First-principles data

* the gas-phase dissociation W(CO)5(OH2)⁺ → W(CO)5⁺ + H2O: ωB97M-V//ωB97X-D3(BJ) (remark: not checked against measurements; far from the other functionals) E_diss at 0 K 1.62 eV
* isolated neutral Ca–Rb diatomic system, lowest electronic state found, relative to the separate atoms: scalar-relativistic Hartree-Fock (remark: not checked against measurements) pair interaction energy at an interatomic distance of 2 Å 7.896 eV, pair interaction energy at an interatomic distance of 2.2 Å 5.093 eV, pair interaction energy at an interatomic distance of 2.4 Å 3.438 eV, pair interaction energy at an interatomic distance of 2.6 Å 2.440 eV, pair interaction energy at an interatomic distance of 2.8 Å 1.783 eV, pair interaction energy at an interatomic distance of 3 Å 1.323 eV
* bare TiN(100), reaction [C2H3O2]* + Mo(PhEt)2 → [C2H3O2]Mo(PhEt)* + PhEt (Mo(PhEt)2 = bis(ethylbenzene)molybdenum) at a full inhibitor layer of acetic acid (bound by AcOH → C2H3O2* + ½ H2; 5.6 per nm²), less one molecule per cell,, 1.78 nm² cell, gas at 10 Pa: transition-state theory on optB88-vdW//r2SCAN+rVV10 (remark: not checked against measurements; from a constrained structure, not a true saddle; with estimated vibrations) log10(k/s⁻¹) from the adsorbed state at 250 °C -18.3
* the reactant complex of the gas-phase protolysis CuCl + N2H4 → Cu(NH2NH) + HCl, singlet: ωB97M-V//ωB97X-D3(BJ) (remark: not checked against measurements) enthalpy relative to the separated reactants at 298 K -156.1 kJ mol⁻¹
* amorphous indium gallium zinc oxide with an atomic ratio of In:Ga:Zn = 1:3:2, O atom (bonded to 3 Ga; 2.85 Å from the defect) at an O vacancy holding one H (charge -1; as H on metal; the missing O was bonded to 3 Ga; nearest metals Ga at 1.4 Å, In at 2.1 Å, Zn at 2.4 Å, Ga at 3.3 Å and Ga at 3.4 Å): r2SCAN (remark: such values missed their lab check; a learned potential made the glass; metals trap two of the electrons, and in HSE06 such forms are almost never as stable as charge +1) C_Q(¹⁷O) 5.57 MHz, asymmetry η_Q of the quadrupole coupling tensor 0.62
* α-cristobalite SiO2(101) with a single-silanol density of 4.9 × 10^14 cm⁻², etch step (*CH2)(*O)2SiF + H2O(g) → (*O)2SiF(OH) + *CH3 (H2O breaking the Si-C back bond; CH2 in place of one of the site's O neighbours), 1.63 nm² cell: RPBE//r2SCAN+rVV10 (remark: r2SCAN+rVV10 missed its lab check on barriers) activation energy from the adsorbed state 2.83 eV, transition-state energy vs. reactants at infinite separation 2.54 eV, transition-state energy relative to the final state, E_TS − E_FS 1.80 eV
* amorphous Al2O3 bearing 7.2 OH groups per square nanometer, surface O atom (bonded to H and Al, and to Ga of the adsorbate; level with the adsorbate-free surface's top heavy atom) beside intact adsorbed GaCl3, coverage 0.90 per nm²: HSE06 ΔSCF on r2SCAN+rVV10 geometries (remark: its lab check passed, but had no case like this; one small patch, and a learned potential made the glass; the surface is metastable, as it has a lower form; a bond of the surface opens) BE(O 1s) relative to E_vac of the surface prior to adsorption (single-line experimental calibration) 538.06 eV, O 1s chemical shift referenced to the substrate's own O 1s line 2.07 eV
* hydrogenated amorphous silicon carbide (SiC:H) with 42% H (modelled as Si40C44H60), reaction Si-C + NH3 → Si-NH2 + H-C of one molecule with one Si-C bond, at one 1.92 Å bond picked for a low transition state, with the attacked Si bonded to 1 H and 3 C, and the leaving C to 4 Si at angles of 82°, 110° and 130° to the bond: PBE0-D3(BJ) on r2SCAN+rVV10 geometries (remark: the glass is a bond-switching model; the molecule falls apart with no barrier) theoretical product-state energy gap of the cell at the Gamma point 4.51 eV
* oxygen vacancy in amorphous mixed Ga–Zn oxide, metal ratio Ga:Zn = 2:1, 168-atom sample no. 1: HISS + transition-state theory with r2SCAN prefactors (remark: a learned potential made the glass; not checked against measurements) activation energy for defect diffusion (charge +2, 100–400 °C) 2.30 eV, lg(D_0 / cm² s⁻¹), charge state +2, Arrhenius fit over 100–400 °C -1.3
* a-Ga-Zn-O (cation ratio Ga:Zn = 1:1), O atom (bonded to 2 Ga and 1 Zn; 2.93 Å from the defect) at an O vacancy holding one H (charge -1; as H on metal; the missing O was bonded to 2 Ga and 1 Zn; nearest metals Ga at 1.9 Å, Zn at 1.9 Å, Ga at 2.4 Å, Zn at 3.2 Å and Ga at 3.3 Å): r2SCAN (remark: such values missed their lab check; a learned potential made the glass; metals trap two of the electrons, and in HSE06 such forms are almost never as stable as charge +1) C_Q(¹⁷O) 3.79 MHz, asymmetry η_Q of the quadrupole coupling tensor 0.70
* an extra Ru atom in amorphous SiBCN with 8% H, charge 0, mean over cells: r2SCAN (remark: the glass is a bond-switching model; the guest binds to a flaw of the glass in some cells) QTAIM charge of Ru at the start of migration -0.20 e, total magnetic moment in the initial state of migration 0 μ_B, closest-atom distance from Ru at the starting site for migration 2.02 Å, strain energy of the glass in the initial state of migration 1.74 eV
* beta-trisilicon tetranitride, N_Si, net spin 1 μB at charge +2 and 0 μB at charge +1: r2SCAN (remark: a lower electronic state was found; other motions may carry the capture; one vibration describes it poorly; one charge would lose its carrier to a band; from an extrapolated curve; such barriers missed their lab check, and real ones can be far lower) non-radiative electron-capture barrier by Marcus theory, starting from charge state +2 2.44 eV
* gaseous butanethiol (BuSH), C atom (bonded to 2 H and 2 C; the higher in binding energy of 2 such), isolated molecule: HSE06 ΔSCF on r2SCAN+rVV10 geometries vacuum-referenced C 1s core-level binding energy calibrated against one experimental peak 290.71 eV, XPS chemical shift of C 1s vs. C bonded to 4 H in CH4(g) -0.13 eV
* aqueous conversion of [NbO(OH)2(H2O)3]⁺ (distorted octahedral, singlet) to [NbO(OH)2(H2O)2]⁺ (trigonal bipyramidal, singlet), balanced by liquid water: PBE0-D3(BJ)/SMD//B3LYP-D4 with no outer waters (remark: not checked against measurements) standard Gibbs free energy change at 25 °C 15.3 kJ mol⁻¹
* amorphous HfO2 with 6.7 OH per nm², reaction [C4H9S]* + HfCp(NMe2)3 → NMe2* + [C4H9S]Hf(C5H5)(NMe2)2 (HfCp(NMe2)3 = (cyclopentadienyl)tris(dimethylamido)hafnium) at a full inhibitor layer of butanethiol (bound by BuSH + OH* → C4H9S* + H2O; 3.3 per nm²), 1.19 nm² cell: HSE06-D3(BJ)//r2SCAN+rVV10 (remark: not checked against measurements; from a constrained structure, not a true saddle; one patch of a glass that a learned potential made) E_TS − E(separated reactants) 0.55 eV, activation barrier from the adsorbed state 1.43 eV
* MgO in Fm-3m, C on O's site, charge 0, spin 1, about D3d symmetry, nucleus: O with 6 Mg at 2.08 to 2.11 Å, 3.03 Å from the atom with the most spin, mean of 6 alike: HSE06 ¹⁷O HFC principal value A_ii (lowest in magnitude) 0.23 MHz, oxygen-17 hyperfine interaction tensor eigenvalue with the middle absolute value 0.36 MHz, ¹⁷O A-tensor eigenvalue of largest magnitude -2.71 MHz, core contribution to the ¹⁷O Fermi contact term 0.60 MHz